crystal  space group  system  method  remark  electron affinity χ [eV]  measured
B2CSe  R3m  sheet, 1 layer  r2SCAN+rVV10  doubtful  3.4  -
6H-ZnS  P63mc  (10-10) surface, 11.1 Å film  r²SCAN  -  3.9  ZnS (cubic, F-43m): electron affinity = 3.9 eV (298 K)
hexagonal diamond Si(0001)  P6₃/mmc  H-terminated 12.6 Å slab  GGA-PBEsol  -  3.9  -
CuZnO₂  -  (110)-oriented film, t_film ≈ 8 Å, surface ∥ parent {110}_tet, Pb replacing the outermost Cu  HSE03  -  4.0  -
CdZnSe₂(112̄0)  P3m1  4.2 Å thick film  GGA-PBE  -  3.6  -
MgZn2O3  P3m1  (11-20) surface, 6.5 Å film  PBE+D3(BJ)  -  3.9  -
Pb2SeSO6  -  sheet  GGA-PBE  doubtful  2.4  -
Ge₇C(010)  Cm  9.5 Å thick film  r²SCAN  -  4.6  -